Calculated properties

calcium arsenate fluoride (space group P63/m, #176) | G0W0 from r²SCAN (with r²SCAN's spin-orbit coupling added) | calculated min. direct gap (G0W0, incl. SOC): 7.52 eV | calculated G₀W₀+SOC gap difference Eg(direct) − Eg(fundamental): 0.05 eV
Ir3Sc4 (space group R-3m, #166) | r²SCAN+D4 | net magnetization: 0.00 μ_B/atom
TmAG (TmAG) | r²SCAN | ΔEf: -3.62 eV atom⁻¹
Rb2CuTaTe4 (space group Fddd) | HSE | calculated Eg^dir: 1.87 eV
InZn2AgTe4 (space group I-42m, #121) | r²SCAN, without spin-orbit coupling, at 300 K | DOS effective mass of electrons mde: 0.10 mₑ | hole density-of-states effective mass: 1.14 mₑ
SnNiSc (space group P-62m, #189) | r²SCAN | ΔEf: -0.65 eV atom⁻¹
rock-salt MgS (space group Fm-3m) | DD-r²SCANH | calculated E_gap: 4.70 eV
GaTi3O (space group Pm-3m, #221), gap: HSE06 | Meep, on PBEsol | mask's best-focus shift between two pitches: 15.9 nm | dense-line contrast of the mask: 92.2 %
BiSrO2I (space group Cmcm, #63) | r²SCAN+rVV10 | lattice thermal conductivity along the most conductive direction at 300 K (BTE, r2SCAN): 6.10 W m-1 K-1
Mn5As4 (space group Cmc21, #36) | r²SCAN | mass density: 6.13 g cm⁻³ | E_compound − E_competing phases: 22 meV per atom | cohesive energy Ec: 3.48 eV atom⁻¹ | Fermi-level density of states: 0.35 per eV per atom
double perovskite barium indium tantalate, temperature: 300 | r²SCAN | phonon thermal conductivity along the c axis at 300 K from r2SCAN Boltzmann transport calculations: 6.59 W m-1 K-1
B8 beryllium selenide | DD-r²SCANH with spin-orbit coupling | DD-r²SCANH direct–fundamental gap difference Eg,dir − Eg: 2.30 eV
La2YC6 (space group C2/m) | optB86b-vdW | atomic volume: 15.7 Å³ per atom
La3SbO7(0 0 1) surface (space group Cmcm, #63) | r²SCAN | E_surf: 1.18 J/m^2
Cu4Sr3As4 (space group Immm, #71) | r²SCAN | atomic volume: 19.8 Å³ per atom
W2Si (space group I4/mcm) | r²SCAN | principal plasma energy ratio ħω_p,mid/ħω_p,max: 0.71 | flat-surface solar absorptance: 41 % | visible light transmittance of a film 10 nm thick: 20 % | plasmonic FOM (−Re ε/Im ε) at 633 nm: 0.00 | reflectance R at λ = 633 nm: 52 % | absolute reflectance anisotropy between polarizations at 633 nm: 8 points